crystal & functional & remark & length of the breaking Ru-C bond in the transition state [Å] & net atomic Bader charges summed over the adsorbate in the transition state [e] & ZPE correction to E$_a$,fwd [eV] \\
\hline
reaction Ru(Cp)* → Ru* + (Cp)* on Ru(10-11) & rev-vdW-DF2 & the saddle has no imaginary mode on a rigid slab; the barrier may be too low, as DFT didn't follow the whole path; DFT didn't follow the whole path & 2.92 & -0.44 & -0.08 \\